PBE run on Zr2NbMoC4 (P-1), N(C) (next to 2 Mo, 1 Nb and 3 Zr), 1 in 16 finished: lattice constant a = 3.224 Å, lattice constant b = 5.556 Å, lattice constant c = 5.594 Å, mean distance from the doped site to its 6 nearest neighbours = 2.331 Å, change in volume per atom = 0.023 %
r2SCAN run on BaFe2Al9 (P6/mmm), Ni(Fe), 1 in 4 finished: lattice constant a = 7.919 Å, lattice constant c = 3.950 Å, mean distance from the doped site to its 9 nearest neighbours = 2.475 Å, change in volume per atom = -0.234 %
PBE run on YInAlN3 (P3m1), Ti substituting for Al, 1 in 9 finished: lattice constant a = 3.263 Å, lattice constant c = 7.892 Å, mean distance from the doped site to its 6 nearest neighbours = 2.209 Å, change in volume per atom = 0.300 %
PBEsol run on HfTiO4 (I-4m2) finished: lattice constant a = 3.880 Å, lattice constant c = 10.06 Å
rev-vdW-DF2 run on SnO (Pmmn), under -1.6% of biaxial strain in the (100) plane finished: lattice constant a = 3.777 Å, lattice constant b = 3.931 Å, lattice constant c = 4.672 Å
PBEsol run on Mo2SeS3, sheet finished: lattice constant a = 6.334 Å, lattice constant b = 10.97 Å, height between the outermost atoms = 3.438 Å
r2SCAN run on lithium bismuthate (R-3c) finished: lattice constant a = 5.370 Å, lattice constant c = 14.25 Å, density = 7.390 g/cm³, mean distance to the nearest neighbour = 1.945 Å, mean distance from Li to its 3 nearest neighbours = 1.906 Å
PBE+D3(BJ) run on TiSnS3Se (P3m1) finished: lattice constant a = 3.554 Å, lattice constant c = 11.64 Å